{"compound": "zinc-blende InAs", "space_group": "F-43m", "system": "Co on In's site, with the pure elements as reservoirs", "method": "rev-vdW-DF2 with HSE06 band edges", "remark": "not checked against measurements", "defect formation energy at mid-gap [eV]": 1.75, "stable charge state q at midgap E_F [e]": -1}
{"compound": "GeSi3", "space_group": "P-4m2, no. 115", "system": "vanadium replacing Ge, ordered alloy, elemental reference states for all atomic chemical potentials", "method": "r2SCAN with HSE06 band edges", "remark": "not checked against measurements", "defect formation energy at mid-gap [eV]": 2.37, "stable charge state q at midgap E_F [e]": -1}
{"compound": "zinc-blende AlP", "space_group": "F-43m, no. 216", "system": "Zr_Al defect, using elemental reference phases for the atomic chemical potentials", "method": "rev-vdW-DF2 with HSE06 band edges", "remark": "not checked against measurements", "defect formation energy at mid-gap [eV]": 0.75, "stable charge state q at midgap E_F [e]": 1}
{"compound": "zinc-blende GeSi", "space_group": "F-43m, no. 216", "system": "Sc_Ge defect, using elemental reference phases for the atomic chemical potentials", "method": "r2SCAN with HSE06 band edges", "remark": "not checked against measurements", "defect formation energy at mid-gap [eV]": 2.14, "stable charge state q at midgap E_F [e]": -1}
{"compound": "alpha-SnO", "system": "Sc_Sn defect, using elemental reference phases for the atomic chemical potentials", "method": "rev-vdW-DF2 with HSE06 band edges", "remark": "an unsure finite-size correction; not checked against measurements", "defect formation energy at mid-gap [eV]": -3.14, "stable charge state q at midgap E_F [e]": 1}
{"compound": "InAl7N8", "space_group": "Cm, no. 8", "system": "Mo_In defect, ordered alloy, elemental reference states for all atomic chemical potentials", "method": "rev-vdW-DF2 with HSE06 band edges", "remark": "not checked against measurements", "defect formation energy at mid-gap [eV]": 0.64, "stable charge state q at midgap E_F [e]": 1}
{"compound": "diamond-cubic Ge", "space_group": "Fd-3m", "system": "interstitial Mo, with the pure elements as reservoirs", "method": "hybrid DFT (HSE06)", "remark": "an unsure finite-size correction; a lower state may be missing; a hybrid suits this metal reservoir poorly; not checked against measurements", "defect formation energy at mid-gap [eV]": 3.86, "stable charge state q at midgap E_F [e]": 1, "E_form at the VBM (q = +1) [eV]": 3.48, "E_form at the VBM (q = 0) [eV]": 3.87}
{"compound": "MgO", "space_group": "Fm-3m", "system": "Cu on Mg's site, with the pure elements as reservoirs", "method": "r2SCAN with HSE06 band edges", "remark": "not checked against measurements", "defect formation energy at mid-gap [eV]": 4.95, "stable charge state q at midgap E_F [e]": 0.00}
{"compound": "ScAl7N8", "space_group": "Cm", "system": "interstitial Cr, an ordered alloy, with the pure elements as reservoirs", "method": "hybrid DFT (HSE06)", "remark": "a lower state may be missing; a hybrid suits this metal reservoir poorly; not checked against measurements", "defect formation energy at mid-gap [eV]": 4.57, "stable charge state q at midgap E_F [e]": 2, "E_form at the VBM (q = +3) [eV]": -3.14, "E_form at the VBM (q = +2) [eV]": -0.81, "E_form at the VBM (q = +1) [eV]": 2.46, "E_form at the VBM (q = 0) [eV]": 6.79}
{"compound": "cristobalite-like GeSe2", "space_group": "I-42d, no. 122", "system": "F_i defect, using elemental reference phases for the atomic chemical potentials", "method": "hybrid DFT (HSE06)", "remark": "a lower state may be missing; not checked against measurements", "defect formation energy at mid-gap [eV]": -1.50, "stable charge state q at midgap E_F [e]": -1, "E_form at the VBM (q = +1) [eV]": -2.44, "E_form at the VBM (q = -1) [eV]": -0.26}
{"compound": "Ta3N5", "space_group": "Cmcm", "system": "As on Ta's site, on the 8f site with 6 N neighbours at a mean 2.09 Å, with the pure elements as reservoirs", "method": "rev-vdW-DF2 with HSE06 band edges", "remark": "a lower state may be missing; not checked against measurements", "defect formation energy at mid-gap [eV]": 5.51, "stable charge state q at midgap E_F [e]": 0.00}
{"compound": "InSb", "system": "C_Sb defect, using elemental reference phases for the atomic chemical potentials", "method": "hybrid DFT (HSE06)", "remark": "an unsure finite-size correction; not checked against measurements", "defect formation energy at mid-gap [eV]": 3.59, "stable charge state q at midgap E_F [e]": -1, "E_form at the VBM (q = -1) [eV]": 3.77}
{"compound": "tetragonal BaTiO3", "space_group": "P4mm", "system": "interstitial Al, with the pure elements as reservoirs", "method": "r2SCAN with HSE06 band edges", "remark": "the perfect host is probably unstable at 0 K; a lower state may be missing; not checked against measurements", "defect formation energy at mid-gap [eV]": -2.06, "stable charge state q at midgap E_F [e]": 3}
{"compound": "ferroelectric LiNbO3", "space_group": "R3c", "system": "N on O's site, in the growth that favours it most, with chemical potentials relative to the elements of -1.03 eV for N and -3.54 eV for O", "method": "r2SCAN with HSE06 band edges", "remark": "not checked against measurements", "defect formation energy at mid-gap [eV]": 2.38}
{"compound": "wurtzite CdSe", "system": "C_Se defect, using elemental reference phases for the atomic chemical potentials", "method": "r2SCAN+rVV10 with HSE06 band edges", "remark": "not checked against measurements", "defect formation energy at mid-gap [eV]": 6.37, "stable charge state q at midgap E_F [e]": -1}
{"compound": "In3AlAs4", "space_group": "P-43m, no. 215", "system": "Ta_In defect, ordered alloy, elemental reference states for all atomic chemical potentials", "method": "rev-vdW-DF2 with HSE06 band edges", "remark": "not checked against measurements", "defect formation energy at mid-gap [eV]": 1.67, "stable charge state q at midgap E_F [e]": 2}
{"compound": "Al7BN8", "space_group": "Cm", "system": "Mo on B's site, an ordered alloy, with the pure elements as reservoirs", "method": "r2SCAN with HSE06 band edges", "remark": "not checked against measurements", "defect formation energy at mid-gap [eV]": 1.46, "stable charge state q at midgap E_F [e]": 1}
{"compound": "alpha-GeSe", "space_group": "Pnma", "system": "Na on Ge's site, with the pure elements as reservoirs", "method": "hybrid DFT (HSE06)", "remark": "not checked against measurements", "defect formation energy at mid-gap [eV]": -1.61, "stable charge state q at midgap E_F [e]": -1, "E_form at the VBM (q = -1) [eV]": -0.93}
{"compound": "YAG (Y3Al5O12)", "system": "Mo_i defect, using elemental reference phases for the atomic chemical potentials", "method": "r2SCAN with HSE06 band edges", "remark": "a lower state may be missing; an unsure finite-size correction; not checked against measurements", "defect formation energy at mid-gap [eV]": 5.46, "stable charge state q at midgap E_F [e]": 3}
{"compound": "2H-WS2", "space_group": "P63/mmc", "system": "La on W's site, with the pure elements as reservoirs", "method": "rev-vdW-DF2 with HSE06 band edges", "remark": "not converged with the cell's size; not checked against measurements", "defect formation energy at mid-gap [eV]": 1.84, "stable charge state q at midgap E_F [e]": -2}
{"compound": "rhombohedral Sb2Te3", "system": "P_Te defect, 6c Wyckoff site, 3 Sb neighbors at an average of 3.00 Å, chemical potentials referenced to the elemental phases (Δμ_i = 0)", "method": "hybrid DFT (HSE06)", "remark": "an unsure finite-size correction; not checked against measurements", "defect formation energy at mid-gap [eV]": 0.60, "stable charge state q at midgap E_F [e]": -1, "E_form at the VBM (q = -1) [eV]": 0.82}
{"compound": "AlN", "system": "P_i defect, using elemental reference phases for the atomic chemical potentials", "method": "rev-vdW-DF2 with HSE06 band edges", "remark": "a lower state may be missing; not checked against measurements", "defect formation energy at mid-gap [eV]": 7.86, "stable charge state q at midgap E_F [e]": 0.00}
{"compound": "ZnInGaO4", "space_group": "R3m, no. 160", "system": "Ge_Zn defect, using elemental reference phases for the atomic chemical potentials", "method": "rev-vdW-DF2 with HSE06 band edges", "remark": "not checked against measurements", "defect formation energy at mid-gap [eV]": -1.92, "stable charge state q at midgap E_F [e]": 2}
{"compound": "anatase (TiO2)", "system": "Ce_Ti defect, using elemental reference phases for the atomic chemical potentials", "method": "hybrid DFT (HSE06)", "remark": "a hybrid suits this metal reservoir poorly; not checked against measurements", "defect formation energy at mid-gap [eV]": 0.18, "stable charge state q at midgap E_F [e]": 0.00, "E_form at the VBM (q = +4) [eV]": -3.03, "E_form at the VBM (q = +3) [eV]": -2.77, "E_form at the VBM (q = +2) [eV]": -1.97, "E_form at the VBM (q = 0) [eV]": 0.18}
{"compound": "zinc-blende CdS", "space_group": "F-43m", "system": "Li on Cd's site, with the pure elements as reservoirs", "method": "rev-vdW-DF2 with HSE06 band edges", "remark": "not checked against measurements", "defect formation energy at mid-gap [eV]": -0.34, "stable charge state q at midgap E_F [e]": -1}
{"compound": "ZrO2", "space_group": "Pca21, no. 29", "system": "N_i defect, using elemental reference phases for the atomic chemical potentials", "method": "r2SCAN with HSE06 band edges", "remark": "a lower state may be missing; not checked against measurements", "defect formation energy at mid-gap [eV]": 4.44, "stable charge state q at midgap E_F [e]": -1}
{"compound": "InN", "system": "B_N defect, using elemental reference phases for the atomic chemical potentials", "method": "rev-vdW-DF2 with HSE06 band edges", "remark": "an unsure finite-size correction; not checked against measurements", "defect formation energy at mid-gap [eV]": 1.16, "stable charge state q at midgap E_F [e]": 2}
{"compound": "beta-Ga2O3", "space_group": "C2/m", "system": "Bi on Ga's site, on the 4i site with 6 O neighbours at a mean 2.00 Å, with the pure elements as reservoirs", "method": "r2SCAN with HSE06 band edges", "remark": "not checked against measurements", "defect formation energy at mid-gap [eV]": 3.75, "stable charge state q at midgap E_F [e]": 1}
{"compound": "HfO2", "space_group": "Pca21, no. 29", "system": "Zr_Hf defect, using elemental reference phases for the atomic chemical potentials", "method": "rev-vdW-DF2 with HSE06 band edges", "remark": "not checked against measurements", "defect formation energy at mid-gap [eV]": 0.14, "stable charge state q at midgap E_F [e]": 0.00}
{"compound": "h-BN", "system": "Li_B defect, using elemental reference phases for the atomic chemical potentials", "method": "hybrid DFT (HSE06)", "remark": "not checked against measurements", "defect formation energy at mid-gap [eV]": 6.69, "stable charge state q at midgap E_F [e]": -1, "E_form at the VBM (q = 0) [eV]": 6.96, "E_form at the VBM (q = -1) [eV]": 9.45, "E_form at the VBM (q = -2) [eV]": 12.60}
{"compound": "α-quartz GeO2", "space_group": "P3121, no. 152", "system": "B_i defect, using elemental reference phases for the atomic chemical potentials", "method": "r2SCAN with HSE06 band edges", "remark": "a lower state may be missing; not converged with the cell's size; the guest may have taken a host atom's site; not checked against measurements", "defect formation energy at mid-gap [eV]": -1.20, "stable charge state q at midgap E_F [e]": 1}
{"compound": "Si", "system": "Nb_Si defect, using elemental reference phases for the atomic chemical potentials", "method": "r2SCAN with HSE06 band edges", "remark": "not checked against measurements", "defect formation energy at mid-gap [eV]": 3.12, "stable charge state q at midgap E_F [e]": 0.00}